First-principles data

HISS predicts that PdIn2 in Fm-3m has an electronic DOS in a window of about ±0.2 eV centered on the Fermi energy of 0.312 states/eV per atom, a Fermi-surface average of vF of 14.24 10⁵ m/s, a shear modulus (VRH average) of 27.53 GPa, a Hill-averaged Young's modulus of 75.00 GPa, a c11 of 125.2 GPa and a c12 of 73.28 GPa.